strontium metaphosphate(100) surface (P21) was studied in r2SCAN+rVV10, where its γ_surf equals 0.56 J m-2.

The (001) surface of ZrWO2N2 (P21) was studied in r2SCAN, where its γ_surf equals 1.44 J m-2.

Within r2SCAN, the (112) face of cobalt aluminum silicide (Co5AlSi2) (P4/mmm) is found to have a γ_surf of 2.02 J m-2.

The (10-14) face of lithium niobium nitride (LiNbN2) (R-3m) was studied in r2SCAN, where its γ_surf equals 0.89 J m-2.

The (01-15) surface of La5Rh3Se2 (R-3m) was studied in r2SCAN, where its γ_surf equals 0.81 J m-2.

Within r2SCAN, the (331) face of scandium nickel rhodium silicide (Sc6Ni8Rh8Si7) (Fm-3m) (treated as non-magnetic) is found to have a γ_surf of 2.08 J m-2.

intermetallic Ti2Pd2In(211) surface (P4/mbm) was studied in r2SCAN, where its γ_surf equals 1.62 J m-2.

Within r2SCAN, intermetallic Co6RhPt(331) surface (Fm-3m) is found to have a γ_surf of 2.39 J m-2.

Within r2SCAN+rVV10, the (001) surface of Bi2FeMoO7 (Cc) (remark: may be polar) is found to have a γ_surf of 0.83 J m-2.

The (111) face of hafnium phosphide (Hf3P4) (I-43d) was studied in r2SCAN, where its γ_surf equals 1.16 J m-2.

Within r2SCAN+rVV10, intermetallic Ba2AuBi(111) surface (Fm-3m) is found to have a γ_surf of 0.55 J m-2.

The (116) face of beryllium tin phosphide (BeSnP2) (I-42d) was studied in r2SCAN, where its γ_surf equals 1.07 J m-2.

intermetallic Hf2Mn3Al(10-11) surface (R-3m) was studied in r2SCAN, where its γ_surf equals 2.07 J m-2.

The (01-2) surface of Nb3O2Br2F9 (P-1) was studied in r2SCAN+rVV10 (remark: perhaps lowered by a distortion), where its γ_surf equals 0.20 J m-2.

The (103) face of iron silicide (Fe5Si3) (P4/mmm) was studied in r2SCAN, where its γ_surf equals 1.91 J m-2.

Within r2SCAN, intermetallic HgCd2(110) surface (I4/mmm) is found to have a γ_surf of 0.34 J m-2.

VSCl(100) surface (F-43m) was studied in r2SCAN+rVV10, where its γ_surf equals 0.48 J m-2.

The (21-30) surface of Rb3AgO (P63/mmc) was studied in r2SCAN, where its γ_surf equals 0.13 J m-2.

The (130) face of vanadium aluminum carbide (V4AlC4) (I4/m) was studied in r2SCAN, where its γ_surf equals 1.61 J m-2.

Within r2SCAN, the (0001) face of palladium sulfide (Pd6S) (P-31c) is found to have a γ_surf of 1.24 J m-2.

Within r2SCAN, intermetallic V2Cr2GaAl(12-32) surface (P3m1) is found to have a γ_surf of 2.26 J m-2.

The (110) face of lithium silver vanadium oxide (Li2AgVO4) (Pmn21) was studied in r2SCAN, where its γ_surf equals 0.49 J m-2.

The (201) surface of As2Se3 (Pnma) was studied in r2SCAN+D4, where its γ_surf equals 0.20 J m-2.

Within r2SCAN+rVV10, the (01-11) surface of CdZnSnSb2Se (P3m1) is found to have a γ_surf of 0.56 J m-2.

Within r2SCAN+U, Mn5SiO12(010) surface (C2/m) is found to have a γ_surf of 1.27 J m-2.

Within r2SCAN, intermetallic YFeRu(103) surface (Imma) is found to have a γ_surf of 1.80 J m-2.

The (11-26) surface of MnTiO3 (R3c) was studied in r2SCAN+U, where its γ_surf equals 1.34 J m-2.

dithorium triselenide(103) surface (Pnma) was studied in r2SCAN, where its γ_surf equals 0.76 J m-2.

The (114) face of manganese molybdenum oxide (Mn2MoO5) (I41/amd) was studied in r2SCAN (remark: may be polar), where its γ_surf equals 0.62 J m-2.

Within r2SCAN, Fr3OI(211) surface (Pm-3m) is found to have a γ_surf of 0.11 J m-2.

Within r2SCAN, iridium(VI) oxide(100) surface (Fd-3m) is found to have a γ_surf of 0.44 J m-2.

Within r2SCAN, the (100) surface of HfSb (P213) is found to have a γ_surf of 1.10 J m-2.